[r²SCAN on HSE06 geometries] m-HfO₂, defect pair of Si replacing Hf and Nb replacing Hf, charge -1, spin 1, about C1 symmetry, nucleus: Si with 5 O at 1.69 to 1.86 Å, part of the defect, 3.26 Å from the atom with the most spin: spin-up minus spin-down electron count in the atom's Voronoi cell = 0.022 electrons